formula  space group  case  method  result
ZnHgTe₂  I-42d, No. 122  (102)-oriented surface, Te-terminated, with Hg₂Zn₂Te₂ beneath  r2SCAN+rVV10  displacement of surface tellurium atoms away from the middle of the slab 0.23 Å
AgSrSF  P4/nmm, No. 129  (102)-oriented surface, AgF-terminated, with S beneath  r²SCAN  displacement of surface silver atoms away from the middle of the slab -0.33 Å; displacement of surface fluorine atoms away from the middle of the slab 0.01 Å
cubic double perovskite lead scandium tantalate  -  (110)-oriented surface, terminated by a half-occupied layer of O, with Pb₂ScTaO₂ beneath  r²SCAN  displacement of surface oxygen atoms away from the middle of the slab -0.13 Å
Al₂Pd  Fm-3m, No. 225  (110)-oriented surface, terminated by a half-occupied layer of Al2Pd, with Al2Pd beneath  r²SCAN  displacement of surface palladium atoms away from the middle of the slab 0.02 Å; displacement of surface aluminum atoms away from the middle of the slab -0.16 Å
rock salt tantalum monocarbide  Fm-3m, No. 225  (110)-oriented surface, TaC-terminated, with TaC beneath  r²SCAN  displacement of surface tantalum atoms away from the middle of the slab -0.18 Å; displacement of surface carbon atoms away from the middle of the slab 0.01 Å
Zr3TiO  Pm-3m  (110) surface, ending in half a plane of Zr over ZrTiO  r²SCAN  displacement of surface zirconium atoms away from the middle of the slab -0.53 Å
Al₆Rh₅  Immm, No. 71  (001)-oriented surface, Rh-terminated, with RhAl₂ beneath  r²SCAN  displacement of surface rhodium atoms away from the middle of the slab -0.12 Å
La4O4Se3  Amm2  (100) surface, ending in half a plane of LaOSe over LaO  r²SCAN  displacement of surface lanthanum atoms away from the middle of the slab -0.38 Å; displacement of surface oxygen atoms away from the middle of the slab -0.33 Å; displacement of surface selenium atoms away from the middle of the slab -0.06 Å
RuPuB₂  Pnma, No. 62  (001)-oriented surface, Ru-terminated, with Pu beneath  r²SCAN  displacement of surface ruthenium atoms away from the middle of the slab -0.28 Å
orthorhombic perovskite potassium cadmium fluoride  -  (001)-oriented surface, terminated by 2 F, with F beneath  r²SCAN  displacement of surface fluorine atoms away from the middle of the slab -0.30 Å
Co₂CaSi₂  I4/mmm, No. 139  (101)-oriented surface, terminated by a half-occupied layer of Ca, with Co beneath  r²SCAN  displacement of surface calcium atoms away from the middle of the slab -0.07 Å
KDy(CO3)2  C2/c  (110) surface, ending in O over K  r²SCAN  displacement of surface oxygen atoms away from the middle of the slab -0.11 Å